{"compound": "ordered HTa0.5Nb0.5O3", "space_group": "R3", "method": "PBE", "calculated E_gap [eV]": 2.7}